First-principles data

Calculations on KNaLiAsS4 [I-4] with r2SCANh yield a mixing enthalpy with respect to I-42m KNa2AsS4 and I-42m KLi2AsS4 of -9.204 meV/atom.